DFT results

Compound	Symmetry	Functional	Remark	Result
VPt<sub>12</sub>Zn<sub>3</sub>	P4/mmm, no. 123	r2SCAN	-	average partial charge on vanadium by Bader partitioning 1.45 e; average partial charge on platinum by Bader partitioning -0.32 e; average partial charge on zinc by Bader partitioning 0.79 e
bradleyite (Na<sub>3</sub>Mg(CO<sub>3</sub>)(PO<sub>4</sub>))	-	r2SCAN	-	a-axis hole effective mass 7.0 m_0; m<sub>h</sub>* along b 11 m_0; m*<sub>h</sub>,∥c 30 m_0
rock-salt BaS	Fm-3m	r²SCAN+rVV10	-	per-atom electron population of the occupied Ba(5p) states 6.0; centroid of the occupied Ba 5p PDOS (E<sub>VBM</sub> = 0) -11.52 eV; per-atom electron population of the occupied S(3p) states 5.5; centroid of the occupied S 3p PDOS (E<sub>VBM</sub> = 0) -0.74 eV
LaPd2Au10	Fmmm	r2SCAN	-	per-atom electron population of the occupied Au(5d) states 9.7; occupied Au 5d band centre relative to E<sub>F</sub> -4.23 eV
Rb<sub>3</sub>PrBi<sub>2</sub>Se<sub>6</sub>	C2/m, no. 12	r²SCAN+rVV10 shifted to the HSE06 gap	4f levels left out	calculated absorption onset energy minus bandgap 0.36 eV; energy at which direct absorption first reaches 10 per micrometre 3.01 eV; direct-transition absorption coefficient α(589 nm) 0.00 per μm; theoretical maximum power conversion efficiency of a 0.5 μm thick solar cell from direct absorption 5.1 %
MnSe<sub>2</sub>O<sub>5</sub>	C2/c, no. 15	r²SCAN+U	-	B<sub>0</sub> 44 GPa
phosgenite (Pb<sub>2</sub>(CO<sub>3</sub>)Cl<sub>2</sub>)	-	r2SCAN	-	hole effective mass m<sub>h</sub>* in the (001) plane 2.5 m_0; m*<sub>h</sub>,∥c 0.52 m_0
Sr<sub>2</sub>Rh<sub>12</sub>As<sub>7</sub>	P-6, no. 174	r2SCAN	-	per-atom electron population of the occupied Rh(4d) states 8.3; occupied Rh 4d band centre relative to E<sub>F</sub> -2.83 eV; per-atom electron population of the occupied As(4s) states 1.6; occupied As 4s band centre relative to E<sub>F</sub> -12.52 eV; per-atom electron population of the occupied As(4p) states 3.5; occupied As 4p band centre relative to E<sub>F</sub> -5.04 eV
CdDyNi4	No. 216	r2SCAN	-	B<sub>0</sub> 148 GPa
Sb<sub>6</sub>O<sub>13</sub>	Imm2, no. 44	HSE06	-	calculated minimum direct band gap 3.66 eV; calculated E<sub>gap</sub> with SO coupling 3.22 eV; calculated SOC-corrected minimum direct gap 3.66 eV
SrV<sub>4</sub>S<sub>7</sub>	P2<sub>1</sub>/c, no. 14	r2SCAN	-	nearest-neighbour V–S distance 2.30 Å; nearest-neighbour Sr–S distance 3.08 Å
Cs<sub>2</sub>MnZr<sub>3</sub>O<sub>8</sub>	R3m, no. 160	HSE06	-	calculated electronic band gap 3.97 eV